Calculated properties

## CaAgPb in P-6m2
r²SCAN results
shear modulus μ: 28 GPa
tensile modulus: 70 GPa

## orthorhombic Sc4Co3Pt in Pmmm
r²SCAN results
shear modulus μ: 66 GPa
tensile modulus: 165 GPa

## alpha-TiNI in Pmmn
r2SCAN+rVV10 results
shear modulus μ: 33 GPa
tensile modulus: 81 GPa

## pyrite-type PtN2
r²SCAN results
shear modulus μ: 205 GPa
tensile modulus: 506 GPa

## monoclinic V5C2 in C2/c
GGA-PBEsol results
shear modulus μ: 123 GPa
tensile modulus: 321 GPa

## tetragonal Mo2N in I41/amd
r²SCAN results
shear modulus μ: 94 GPa
tensile modulus: 257 GPa
measured: Mo2N (fcc, Fm-3m): Young's modulus = 401 GPa (film, nanoindentation)

## orthorhombic Ti5Co6Cu in Immm
r²SCAN results
shear modulus μ: 87 GPa
tensile modulus: 221 GPa

## monoclinic ScSb24As7S48 in Cm
r2SCAN+D4 results
shear modulus μ: 16 GPa
tensile modulus: 39 GPa

## cubic ordered Hf0.25Zr0.75N in Pm-3m
r²SCAN results
shear modulus μ: 161 GPa
tensile modulus: 403 GPa

## tetragonal Ta5Ge3 in I4/mcm
GGA-PBEsol results
shear modulus μ: 108 GPa
tensile modulus: 276 GPa

## monoclinic Pd7Ga3 in C2/m
r²SCAN results
shear modulus μ: 54 GPa
tensile modulus: 147 GPa

## tetragonal LaHfPd6 in P4/mmm
r²SCAN results
shear modulus μ: 64 GPa
tensile modulus: 167 GPa

## orthorhombic BaGd2MgO5 in Immm
r²SCAN results
shear modulus μ: 75 GPa
tensile modulus: 188 GPa

## orthorhombic CaMg14FeO16 in Pmmm
r2SCAN+U+rVV10 results
shear modulus μ: 124 GPa
tensile modulus: 297 GPa

## orthorhombic ScRhSi2 in Pnma
r²SCAN results
shear modulus μ: 94 GPa
tensile modulus: 233 GPa

## rhombohedral ZnTiF6 in R-3
r²SCAN results
shear modulus μ: 29 GPa
tensile modulus: 59 GPa